[r²SCAN] Au₃In on a c-BN(110) substrate: interface energy = 3.44 J/m²
[r²SCAN] nickel disilicide on a silicon(110) substrate, with interfacial Be: interface energy = 0.71 J/m²
[r²SCAN] Y₃Si₅ on an indium phosphide (110) substrate: interface energy = -0.08 J/m²
[r²SCAN] bismuth on an aluminum arsenide (110) substrate: interface energy = 0.71 J/m²